Simulation summary

## Li8TiS6 [P6_3cm]
HSE06 hybrid DFT results
computed min. direct gap: 3.56 eV

## Sr2HfTiO6 [P2_1/c]
r2SCAN meta-GGA results
mass density: 6.46 g/cm3
energy above the lowest-energy combination of other phases: 12 meV/atom
cohesive energy (E_coh): 6.71 eV per atom

## NaZrMnH6 [P3m1]
r2SCAN meta-GGA results
average volume per atom: 9.3 Å^3/atom

## MgPtGe [F-43m], wavelength: 532, thickness: 10
GGA-PBEsol results
CIE 1976 colour parameter b*: 45
C* (CIE L*C*h): 45
solar absorptivity of a planar surface: 27 %
visible light transmission (VLT) at 10 nm film thickness: 60 %
spectral width of the hyperbolic region: 0.00 eV
absolute reflectance anisotropy between polarizations at 532 nm: 0 points

## Na2CaSiO4 [Pc]
GGA-PBEsol results
net magnetization: 0.00 μ_B/atom

## CaGa2Al [I4_1/amd]
r2SCAN+rVV10 results
net magnetization: 0.00 μ_B/atom

## LaAl2Si2 [P-3m1]
PBEsol, quasi-harmonic to first order results
PBEsol coefficient of linear thermal expansion (CLTE) at 300 K, averaged over the three axes: 9.9 10⁻⁶/K
DFT-PBEsol average linear TEC in the range 300–1000 K: 10.9 10⁻⁶/K
Grüneisen γ (PBEsol, 300 K): 1.31

## YBr4O(ClO2) [Pc]
HSE06 hybrid DFT results
computed min. direct gap: 2.99 eV

## Sc2NS [P6_3/mmc]
r2SCAN meta-GGA results
mass density: 3.93 g/cm3
energy above the lowest-energy combination of other phases: 36 meV/atom
cohesive energy (E_coh): 6.07 eV per atom
density of states at the Fermi energy: 0.42 per eV per atom

## rock salt YAs
r2SCAN+rVV10 results
formation energy: -1.83 eV per atom
measured: formation enthalpy = -77.4 kcal/mol (NaCl structure)

## BaIrGe2Sb [I4mm]
r2SCAN meta-GGA results
formation energy: -0.60 eV per atom

## Y2CO [I4_1/amd]
r2SCAN meta-GGA results
formation energy: -1.97 eV per atom